Task: estimate the rev-vdW-DF2 result for N2O* on Cl-precovered Ru(0001), 5.9 Cl nm⁻² (1.02 nm² cell).
Answer: shortest bond from adsorbate N to surface Ru 2.02 Å, N-N bond length within the adsorbate 1.14 Å and N-O bond length within the adsorbate 1.19 Å